DFT results

r2SCAN run on monoclinic LaCuTe2 in P21/c finished: theoretical direct band gap = 0.91 eV
HSE06 run on Ba2Hf7O16 in R-3 finished: theoretical direct band gap = 5.94 eV, volumetric mass density = 9.15 g/cm^3, ΔE vs. competing phases = 38 meV per atom
HSE06 run on high-temperature clinoenstatite (MgSiO3) in C2/c finished: theoretical direct band gap = 6.73 eV; vs measured: MgSiO3 (enstatite, Pbca): band gap = 8.8 eV (300 K, normal-incidence specular reflectance)
r2SCAN+U run on triclinic MnGa(BO3)2 in P-1 finished: theoretical direct band gap = 1.70 eV
HSE06 run on defect chalcopyrite CdAl2Te4 in I-4 finished: theoretical direct band gap = 2.58 eV
r2SCAN run on Ba3Al2O6 in P21/c, no spin finished: theoretical direct band gap = 3.72 eV
HSE06 run on ZnGa2O4 spinel finished: theoretical direct band gap = 4.67 eV
HSE06 run on monoclinic Al4SiO8 in C2/m finished: theoretical direct band gap = 6.72 eV, volumetric mass density = 3.56 g/cm^3, ΔE vs. competing phases = 60 meV per atom; vs measured: Al4SiO8 (2:1 mullite, Pbam): density = 3.125 g/cm³ (298 K, X-ray diffraction); Al4SiO8 (mullite, Pbam): band gap = 7.7 eV (single crystal, 2:1-mullite)
HSE06 run on orthorhombic AlBN2 in Pmc21 finished: theoretical direct band gap = 6.09 eV, volumetric mass density = 3.43 g/cm^3, ΔE vs. competing phases = 291 meV per atom
HSE06 run on Sr2ZrO4 in P42/ncm finished: theoretical direct band gap = 5.01 eV
HSE06 run on zircon-type ScPO4 in I41/amd finished: theoretical direct band gap = 7.05 eV
HSE06 run on PoO2 in Fm-3m finished: theoretical direct band gap = 4.25 eV, theoretical E_gap with SO coupling = 1.88 eV
HSE06 run on Ag2CdSnSe2S2 in C2 finished: theoretical direct band gap = 1.19 eV
HSE06 run on monoclinic La3Mg2TaO9 in P21/c finished: theoretical direct band gap = 5.42 eV, theoretical E_gap with SO coupling = 5.35 eV, volumetric mass density = 6.90 g/cm^3, ΔE vs. competing phases = 10 meV per atom; vs measured: LaMg0.6667Ta0.3333O3 (alloy, perovskite): optical gap = 4.6 eV (powder, diffuse reflectance)
HSE06 run on Sn4TeS3 in Pm finished: theoretical direct band gap = 1.22 eV
HSE06 run on orthorhombic La3AlS6 in Cmc21 finished: theoretical direct band gap = 3.06 eV